Compound; Symmetry; Functional; Result
barium mercury tantalum oxide (Ba2HgTaO6); R-3; r²SCAN+rVV10; average volume per atom 14.8 A^3/atom
MoNOF7; P1; HSE06; calculated band gap E_g 4.87 eV